First-principles data

r2SCAN+rVV10 predicts that chalcopyrite copper gallium diselenide has a computed minimum direct band gap of 0.60 eV. When it is measured, the band gap is 1.63 eV (chalcopyrite, 298 K).